Simulation summary

[r2SCAN+rVV10] orthorhombic C8N2F4 in P2_12_12_1, no. 19: net magnetic moment μ = 0.00 μB/atom
[r2SCAN] α-MoGe2(100) surface: work function φ = 4.85 eV